DFT results

With PBEsol on r²SCAN geometries, we obtain for Ag_i in amorphous Ni60Nb40 (optimized from starting points in the largest free-volume pockets, avg. over sites) (remark: the same calculation in r2SCAN missed its lab check; a learned potential made the glass; other atoms move most in some hops; single hops understate the barrier to diffusion) a minimum single-hop barrier of 1.75 eV.